Crystal, Space group, Functional, Single-crystal elastic constant C11 [GPa], Single-crystal elastic constant C12 [GPa], Single-crystal elastic constant C13 [GPa], Single-crystal elastic constant C33 [GPa], Single-crystal elastic constant C44 [GPa]
MnNi5, P-62m, r2SCAN, 305, 156, 113, 378, 68.4